According to r²SCAN0, ordered In0.5Al0.5Sb (P3m1) (-1.5% biaxial strain in the (0001) plane) has a theoretical E_g^dir of 1.986 eV.
At the hybrid DFT (HSE06) level, W3Rh5 (Amm2) shows an electronic DOS in a window of about ±0.4 eV centered on the Fermi energy of 0.565 states/eV per atom and a highest Γ-point phonon frequency of the simulation cell of 253.0 1/cm.